Simulation summary

wurtzite ZnO with Cd on 8.33% of the cation sites, (0001) film at +2% biaxial strain, one quasi-random Zn44Cd4O48 cell | DFT-PBEsol (remark: not checked against measurements; the gap is narrow, which makes responses unsure) | √(C33^D/ρ): 5.76 km/s